Computed values

At the HISS level, an O vacancy with added NH near the interface of Al2O3 on Al0.25Ga0.75N(0001) (depth 0.8 Å in a-Al2O3 from interface 1 with the Ga face (0001) of Al0.25Ga0.75N) (remark: one site in one model; a metastable level in HSE06; the same calculation in HSE06 missed its lab check) shows a +2/+1 trap level above the Al0.25Ga0.75N valence band edge of 1.37 eV.
According to HISS, a Ga vacancy near the Si3N4 interface on both polar faces of Al0.25Ga0.75N (IF 1, metal-face (0001) Al0.25Ga0.75N against Si3N4, depth 3.2 Å in Al0.25Ga0.75N, NN: 4 N) (remark: one site in one model; the defect moves or rebonds away from this site; the same calculation in HSE06 missed its lab check) has a +4/+3 trap level above the Al0.25Ga0.75N valence band edge of 0.61 eV and a +3/0 trap level above the Al0.25Ga0.75N valence band edge of 1.21 eV.
According to hybrid DFT (HSE06), H_i at the SiO2/Al0.25Ga0.75N interface for both polarities of Al0.25Ga0.75N (2.4 Å into the amorphous SiO2 from interface 1, the metal face, (0001), of Al0.25Ga0.75N against SiO2, bonded to 1 O at charge +1, bonded to 1 Al + 1 Si at charge -1) (remark: one site in one model; one charge is only metastable; the H stays a proton, with its electrons on the stack's own atoms; this method missed its lab check) has a +1/0 trap level above the Al0.25Ga0.75N valence band edge of 3.85 eV, an E_c − E(+1/0), Al0.25Ga0.75N of -0.13 eV, a +1/0 CTL referenced to the VBM of amorphous SiO2 of 4.85 eV and a depth of the (+1/0) defect level below the conduction band edge of amorphous SiO2 of 2.62 eV.